| Compound | Space group | System | Method | Remark | Substitution energy [eV] |
|---|---|---|---|---|---|
| CdI2-type HfSe$_{2}$ | - | substitutional chlorine on the selenium site, 1-in-18 replacement | r²SCAN+D3(BJ) | - | -0.42 |
| Mg2GaAl3O8 | R-3m | Ge substituting for Al, 1 in 6 | PBEsol | - | 5.60 |
| In$_{5}$P$_{2}$As$_{3}$ | Cm | substitutional mercury on the indium site (next to 3 As and 1 P), 1-in-15 replacement | r²SCAN | - | 1.57 |
| rock-salt MgO | - | substitutional phosphorus on the oxygen site, 1-in-16 replacement | PBEsol+D3(BJ) | doubtful: it includes the strain energy of another functional's geometry | 10.15 |
| Al$_{3}$InN$_{4}$ | Pm-3m | substitutional lead on the indium site, 1-in-4 replacement | PBE | - | 4.35 |
| Sc$_{3}$AlN$_{4}$ | I4/mmm | substitutional carbon on the nitrogen site (next to 1 Al and 5 Sc), 1-in-16 replacement | PBE | doubtful | 3.73 |
| Cu$_{2}$InAlO$_{4}$ | P-3m1 | substitutional lead on the aluminum site, 1-in-4 replacement | PET-OMat-S (machine-learned potential) | - | 5.32 |
| FeCoO4 | - | Cu substituting for Fe in a sheet, 1 in 6 | LDA | - | 3.07 |